r2SCAN on r2SCAN+rVV10 geometries run on amorphous SiO2 with 4.1 OH per nm², C atom (in a molecule with no bond to the surface; bonded to 3 H and C; C-C 1.50 Å; one of 2 alike) of intact adsorbed (2,4-dimethylpentadienyl)(ethylcyclopentadienyl)ruthenium, coverage 0.69 per nm² (remark: one small patch, and a learned potential made the glass; the surface is metastable, as it has a lower form) finished: Bader charge of C (ground state) = 0.02 e, Bader charge of C (with the core hole, counting its charge) = -1.11 e, adsorbate's gain of Bader electrons with the core hole (which overstates the charge transfer) = 0.05
r2SCAN on r2SCAN+rVV10 geometries run on bare Ir(111) slab, C atom (bonded to 3 H and N; one of 8 alike) of intact adsorbed Ti(NMe2)4, θ = 0.98 nm⁻² finished: Bader charge of C (ground state) = 0.28 e, Bader charge of C (with the core hole, counting its charge) = -0.81 e, adsorbate's gain of Bader electrons with the core hole (which overstates the charge transfer) = 0.58, range of the initial-state C 1s shifts over the like atoms (highest less lowest) = 0.20 eV